Simulation summary

TaNiAl$_{2}$ (P4/mmm, no. 123)
functional: DFT (r2SCAN)
average volume per atom: 14 Å^3/atom

TaW$_{2}$Mo$_{5}$ (I4/mmm, no. 139), Zr-for-W substitution, 1 of 8 replaced
functional: DFT (r2SCAN)
a: 6.360 Å
c lattice constant: 6.360 Å
mean dopant-site bond length (CN = 8): 2.801 Å
ΔV/V (per-atom volumes): 0.916 %

ZrRhSb (F-43m), Pb substituting for Sb, 12.5% Pb
functional: hybrid DFT (HSE06)
calculated energy of the lowest unoccupied state relative to the highest occupied state: 0.000 eV

Sc$_{12}$TiAl$_{3}$ (P4/mmm, no. 123), Ta-for-Sc substitution (site 1 of 5), 1 of 24 replaced
functional: SG4
density of electronic states g(E) within roughly 0.4 eV on either side of the Fermi level: 1.287 states/eV per atom

Sr$_{2}$AgCu$_{3}$Sb$_{4}$ (P$\bar{4}$m2, no. 115), neutral vacancy on the Cu sublattice (5-fold site), 30-atom supercell, referenced to the pure elements
functional: DFT-PBEsol
defect formation enthalpy ΔH$_{f}$: 0.2 eV

BaCaPb4 (Pnma)
functional: r2SCAN+SOC
heat of formation: -0.5 eV/atom

Pd$_{2}$Ni (I4/mmm, no. 139)
functional: DFT-PBEsol
density of electronic states g(E) within roughly 0.2 eV on either side of the Fermi level: 1.507 states/eV per atom
⟨v$_{F}$⟩: 2.920 10⁵ m/s
spin polarization P close to the Fermi level: -70.98 %
VRH shear modulus G: 75.53 GPa
modulus of elasticity (Hill average): 201.9 GPa
C$_{11}$: 307.3 GPa

(11$\bar{2}$0)-oriented CuZnAs surface (P6$_{3}$mc, no. 186), d$_{slab}$ = 8.2 Å
functional: SCAN+rVV10
ionization potential (IP): 4.7 eV

(010)-oriented Mo$_{2}$RuTe$_{4}$ surface (P$\bar{1}$, no. 2), d$_{slab}$ = 13.9 Å
functional: SCAN+rVV10
remark: doubtful: it includes the strain energy of another functional's geometry
surface energy: 0.4 J m-2

ScNi (Pm$\bar{3}$m, no. 221)
functional: PBEsol+DMFT
calculated E$_{g}$: 0.0 eV

Hf$_{5}$AlSn$_{2}$ (C2/c, no. 15), neutral Sn-on-Al antisite defect, 32-atom supercell, referenced to the pure elements
functional: optB88-vdW
remark: doubtful: it includes the strain energy of another functional's geometry
defect formation enthalpy ΔH$_{f}$: 0.5 eV

TiCr2 (Fd-3m), Si substituting for Cr, 1 in 16
functional: optB86b-vdW
remark: doubtful: it includes the strain energy of another functional's geometry
substitution energy: -1.2 eV

NbAu$_{4}$ (I4/m, no. 87)
functional: PET-OMat-S (machine-learned potential)
remark: without LO-TO splitting
highest Γ-point phonon frequency: 150 cm⁻¹

ordered Rb$_{0.8}$K$_{0.2}$I (I4/mmm, no. 139)
functional: hybrid DFT (HSE06)
average volume per atom: 50 Å^3/atom

NbSnS$_{2}$Se$_{2}$ (P$\bar{3}$m1, no. 164), neutral vacancy on the Se sublattice, 24-atom supercell
functional: PBEsol+DMFT
largest screened d-shell local moment in the paramagnetic phase: 0.110 μ_B
highest instantaneous on-site magnetic moment of the d electrons: 1.680 μ_B

Mo3VS3Se5 (P3m1), Ti substituting for Mo (site 1 of 3), 1 in 9
functional: r2SCAN+rVV10
remark: doubtful
M$_{tot}$ per cell: 3.434 μ_B